Computed values

formula  space group  system  theory  remark  calculated min. direct gap [eV]  experimental value
ordered InAl0.5Ga0.5O3  R3  -  HSE06@PBE  -  3.491  -
Ge1 Mg2 O4 Pb1  Cm  -  HSE06@PBE  -  2.621  -
O6 S1 Te1  R-3  -  HSE06@PBE  -  2.917  -
GeBi2Sb2Te7  P-3m1  -  HSE  doubtful: the step to a band edge, which was taken from another method's bands, may not hold here  0.539  -
ordered InSb0.25As0.75  P3m1  (0001)-plane biaxial strain: +1.6%, cell clamped out of plane  PBEsol0  -  0.671  -
ordered MoS0.5SeTe0.5  P3m1  biaxially strained by +1.5% in the (0001) plane  HSE06@PBE  -  1.848  -
Sb2S3 (antimony sulfide)  R-3m  biaxially strained by +0.75% in the (0001) plane  HSE  -  0.541  unstrained Sb2S3 (Pnma): smallest direct gap = 1.72 eV (single crystal, direct, optical absorption)
ordered Ga0.75Al0.25Te0.125Se0.875  P3m1  -  HSE06@PBE  -  1.324  -